DFT results

SCAN run on Al2PAs (11-20) [R3m, #160], 4.0 Å thin film (remark: doubtful: it includes the strain energy of another functional's geometry) finished: surface energy = 0.76 J/m²
r²SCAN run on TaMoSe4, neutral Mo vacancy in a sheet, 36-atom cell, from the pure elements (remark: doubtful: it includes the strain energy of another functional's geometry) finished: defect formation energy = 4.57 eV
r2SCAN+D4 run on Hg2Zn3S4Se [Imm2], (010) surface, 5.9 Å film finished: electron affinity = 4.11 eV
DFT-LDA run on hcp Re (11-20), 9.7 Å thin film (remark: doubtful: it includes the strain energy of another functional's geometry) finished: surface energy = 3.58 J/m²
MACE-MPA-0+D3(BJ) (machine-learned potential) run on CaMg4O5 [R-3m, #166] finished: shear modulus (Hill average) = 110.2 GPa, Young's modulus (Hill average) = 265.9 GPa, elastic constant C11 = 294.6 GPa, elastic constant C12 = 84.33 GPa, elastic constant C13 = 67.75 GPa, elastic constant C33 = 328.1 GPa
r²SCAN run on W2CO (11-20) [P3m1, #156], 8.8 Å thin film (remark: doubtful: it includes the strain energy of another functional's geometry) finished: surface energy = 0.62 J/m²
GGA-PBEsol run on InGa2AlO6 [R3, #146] finished: lattice constant a = 5.079 Å, lattice constant c = 13.64 Å
GGA-PBE run on HfZrO4 [Pc], (010) surface, 15.9 Å film finished: electron affinity = 3.42 eV
PET-OMat-S (machine-learned potential) run on Th3Au4 [R-3, #148], neutral native Au interstitial (Au_i), supercell of 28 atoms, under gold-rich conditions finished: defect formation energy = 0.89 eV
GGA-PBEsol run on Mg3CdZn4O8 [P3m1] finished: density = 4.833 g/cm³, mean distance to the nearest neighbour = 1.981 Å, lattice constant a = 6.610 Å, lattice constant c = 5.220 Å, mean distance from Cd to its 4 nearest neighbours = 2.169 Å, mean distance from Mg to its 4 nearest neighbours = 1.967 Å
GGA-PBE run on TiN (001), 8.4 Å thin film finished: work function = 2.70 eV [expt.: TiN (Fm-3m): work function = 4.7 eV]
DFT-LDA run on niccolite (NiAs) (remark: doubtful: it includes the strain energy of another functional's geometry) finished: energy of formation = -0.33 eV per atom [expt.: formation enthalpy = -73.291 kJ/mol (single crystal, 298.15 K)]